DFT results

crystal, symmetry, measured, method, result
LaGa₂Al₂, I4/mmm, -, DFT-r2SCAN, crystallographic density D_x 5.44 g/cc; E_compound − E_competing phases -17 meV per atom; cohesive energy 3.91 eV/atom; N(E_F) 0.45 per eV per atom
PtTeCl, C2/m, -, r2SCAN+D4, net spin moment 0.0 μB/atom
Ca₃Bi, Pm3̄m, -, DFT-PBE, net spin moment 0.0 μB/atom
NiAs-type TiS, -, "density 4.46 g/cm³ (hexagonal, theoretical density)", DFT-r2SCAN, crystallographic density D_x 4.45 g/cc; E_compound − E_competing phases 65 meV per atom; N(E_F) 0.72 per eV per atom